When the second intermediate in the aqueous oxidation of the Ge-Si bond of GeH2(SiH3)-SiH3 (a cluster model of SiGe) by HO2⁻ (4 further explicit waters, etchant at 1 mol/L, multistep oxidation; at this point: with the bond broken and nothing in its place) is calculated with ωB97M-V/SMD//B3LYP-D4, the intrinsic atomic orbital partial charge on the central germanium atom is -0.46 e and the q$_{IAO}$(leaving Si) is 1.00 e.
We ran ωB97M-V/SMD//B3LYP-D4 on the fourth transition state in the aqueous cleavage of the Ge-O bond of Ge(OH)-OGeOH (a cluster model of GeO) by HF with H3O⁺ (3 further explicit waters, etchant at 1 mol/L, its parts already together, associative path; at this point: Ge-O forms and Ge-O breaks) and found that its intrinsic atomic orbital partial charge on the central germanium atom is 1.01 e, its q$_{IAO}$(leaving O) is -0.86 e and its Ge-O Wiberg bond order (forming bond) is 0.46.
We ran ωB97M-V/SMD//B3LYP-D4 on the second transition state in the aqueous oxidation of the Ge-Ge bond of Ge(OH)3-GeH3 (a cluster model of germanium) by H2O2 with HCl (3 further explicit waters, etchant at 1 mol/L, its parts already together, multistep oxidation; at this point: 2 Ge-O bonds form, Ge-Cl breaks and O-O breaks) and found that its intrinsic atomic orbital partial charge on the central germanium atom is 0.95 e, its q$_{IAO}$(leaving Ge) is 0.66 e and its Ge-O Wiberg bond order (forming bond) is 0.34.
When the second intermediate in the aqueous oxidation of the Ge-Si bond of Ge(SiH3)2(OH)-SiH3 (a cluster model of SiGe) by H2O2 with HF (3 further explicit waters, etchant at 1 mol/L, its parts already together, multistep oxidation; at this point: with the bond broken and nothing in its place) is calculated with ωB97M-V/SMD//B3LYP-D4, the intrinsic atomic orbital partial charge on the central germanium atom is -0.08 e and the q$_{IAO}$(leaving Si) is 1.08 e.